With r2SCAN+rVV10, we obtain for HCl adsorbed on bare Cu(100) (coverage 0.99 per nm², intact) (remark: at best metastable, as a reacted form is lower in r2SCAN+rVV10) a shortest bond from adsorbate Cl to surface Cu of 2.77 Å and a largest change in Cl-H bond length on adsorption of 0.022 Å.